compound, symmetry, case, theory, remark, result
MgO, Fm-3m, +2.25% shear strain between [001] and [110], PBE+D4, -, energy relative to the unstrained cell 2.183 meV/atom; shear stress 3.312 GPa
rhombohedral ordered Ge0.5Si0.5C, R3m, "biaxial ε_∥ = +3%, (0001) plane", DFT-PBEsol, -, "energy relative to the unstrained cell 29.30 meV/atom; mean in-plane stress, positive in tension 12.91 GPa"
rutile SnO2, P42/mnm, -4.5% biaxial strain in the (001) plane, PET-OMAD-S (machine-learned potential), -, "energy relative to the unstrained cell 47.10 meV/atom; mean in-plane stress, positive in tension -14.37 GPa"
tetragonal CaC2, I4/mmm, "biaxial ε_∥ = +2.4%, (100) plane", DFT-r2SCAN, -, "energy relative to the unstrained cell 9.203 meV/atom; mean in-plane stress, positive in tension 3.768 GPa"
zinc-blende AlSb, -, "biaxial ε_∥ = -1.5%, (110) plane", PET-MAD-S 1.6 (machine-learned potential), -, "energy relative to the unstrained cell 4.327 meV/atom; mean in-plane stress, positive in tension -1.585 GPa"
Na3As-type Li3P, -, "biaxial ε_∥ = -1%, (0001) plane", DFT-PBEsol, -, "energy relative to the unstrained cell 1.443 meV/atom; mean in-plane stress, positive in tension -1.320 GPa"
trigonal ordered Ga0.5Al0.5N, P3m1, "biaxial ε_∥ = +1%, (0001) plane", DFT-PBEsol, -, "energy relative to the unstrained cell 2.875 meV/atom; mean in-plane stress, positive in tension 4.295 GPa"
antifluorite Li2S, -, strained +4.5% in shear between [110] and [001], revPBE, -, energy relative to the unstrained cell 2.899 meV/atom; shear stress 1.253 GPa
AlB2-type ScB2, -, strained +4.5% in shear between [11-20] and [0001], CHGNet 0.3.0 (machine-learned potential), -, energy relative to the unstrained cell 4.361 meV/atom; shear stress 3.084 GPa
cubic Mg3NF3, Pm-3m, "biaxial ε_∥ = -1.2%, (111) plane", DFT-PBE, -, "energy relative to the unstrained cell 2.466 meV/atom; mean in-plane stress, positive in tension -2.889 GPa"
cubic HfNiGe, F-43m, "-3.6% (001) biaxial strain, out-of-plane dimension fixed", PET-OMat-S (machine-learned potential), -, "energy relative to the unstrained cell 50.91 meV/atom; mean in-plane stress, positive in tension -14.82 GPa"
rock-salt SrSe, -, "-3.6% (001) biaxial strain, out-of-plane dimension fixed", DFT-PBEsol, -, "energy relative to the unstrained cell 36.07 meV/atom; mean in-plane stress, positive in tension -5.650 GPa"
α-GeTe, -, "+2% (0001) biaxial strain, out-of-plane dimension fixed", DFT-r2SCAN, -, "energy relative to the unstrained cell 7.122 meV/atom; mean in-plane stress, positive in tension 2.085 GPa"
tetragonal Zr2Ag, I4/mmm, "+1.5% (001) biaxial strain, out-of-plane dimension fixed", EAM (force field), doubtful: it relaxed to a cell whose proportions differ from the given one's by over 8%, "energy relative to the unstrained cell 6.846 meV/atom; mean in-plane stress, positive in tension 3.325 GPa"
2H-SiC, -, "biaxial ε_∥ = +1%, (0001) plane", DFT-PBE, -, "energy relative to the unstrained cell 3.368 meV/atom; mean in-plane stress, positive in tension 5.614 GPa"
antifluorite Mg2Si, -, uniaxially strained by +1% along [111], PET-OMAD-S (machine-learned potential), -, "energy relative to the unstrained cell 0.635 meV/atom; uniaxial stress, positive in tension 0.958 GPa"
ZnO, F-43m, -1.2% biaxial strain in the (001) plane, PET-OMat-S+D3(BJ) (machine-learned potential), -, "energy relative to the unstrained cell 1.030 meV/atom; mean in-plane stress, positive in tension -1.189 GPa"
trigonal Mg3Sb2, -, uniaxially strained by -1% along [11-20], MACE-MPA-0 (machine-learned potential), -, "energy relative to the unstrained cell 0.361 meV/atom; uniaxial stress, positive in tension -0.432 GPa"
antifluorite Na2Te, -, uniaxially strained by -2% along [001], PET-OMat-S (machine-learned potential), -, "energy relative to the unstrained cell 0.934 meV/atom; uniaxial stress, positive in tension -0.479 GPa"
ε-Ti2N, -, uniaxially strained by +2.4% along [110], GFN1-xTB (tight binding), -, "energy relative to the unstrained cell 1.839 meV/atom; uniaxial stress, positive in tension 1.919 GPa"
tetragonal GaAl2P3, I-4m2, uniaxially strained by +0.8% along [001], GFN1-xTB (tight binding), -, "energy relative to the unstrained cell 0.295 meV/atom; uniaxial stress, positive in tension 0.547 GPa"
BN, F-43m, +0.5% biaxial strain in the (001) plane, MACE-MPA-0 (machine-learned potential), -, "energy relative to the unstrained cell 0.705 meV/atom; mean in-plane stress, positive in tension 3.890 GPa"
rhombohedral NaInO2, R-3m, "biaxial ε_∥ = +3.6%, (0001) plane", SevenNet-l3i5 (machine-learned potential), -, "energy relative to the unstrained cell 24.35 meV/atom; mean in-plane stress, positive in tension 7.946 GPa"
anatase TiO2, -, "biaxial ε_∥ = -1%, (001) plane", GFN1-xTB (tight binding), -, "energy relative to the unstrained cell 1.406 meV/atom; mean in-plane stress, positive in tension -2.191 GPa"
cubic Mg2SiO4, Fd-3m, "biaxial ε_∥ = +1.6%, (001) plane", DFT-PBEsol, -, "energy relative to the unstrained cell 4.868 meV/atom; mean in-plane stress, positive in tension 5.345 GPa"
B2NP, P3m1, -0.75% biaxial strain in the (0001) plane, DFT-PBE, -, "energy relative to the unstrained cell 1.951 meV/atom; mean in-plane stress, positive in tension -4.123 GPa"
rhombohedral ordered Sc0.5Al0.5N, R3m, "+1% [1-100] uniaxial strain, lateral dimensions fixed", DFT-PBEsol, -, "energy relative to the unstrained cell 0.953 meV/atom; uniaxial stress, positive in tension 2.702 GPa"
fluorite-type SrCl2, Fm-3m, "biaxial ε_∥ = +0.5%, (110) plane", DFT-PBEsol, -, "energy relative to the unstrained cell 0.159 meV/atom; mean in-plane stress, positive in tension 0.275 GPa"
O3-NaRhO2, -, "biaxial ε_∥ = +2%, (11-20) plane", PET-OMat-S (machine-learned potential), -, "energy relative to the unstrained cell 6.019 meV/atom; mean in-plane stress, positive in tension 4.238 GPa"
zinc-blende GaAs, F-43m, -3% biaxial strain in the (111) plane, DFT-PBE, -, "energy relative to the unstrained cell 21.46 meV/atom; mean in-plane stress, positive in tension -4.951 GPa"
rock-salt TiC, Fm-3m, strained +3.38% in shear between [110] and [001], MACE-MPA-0 (machine-learned potential), -, energy relative to the unstrained cell 6.491 meV/atom; shear stress 6.042 GPa
rhombohedral ordered Mg0.5Zn0.5O, R3m, "biaxial ε_∥ = -0.75%, (0001) plane", PET-MAD-S 1.6 (machine-learned potential), -, "energy relative to the unstrained cell 1.001 meV/atom; mean in-plane stress, positive in tension -1.918 GPa"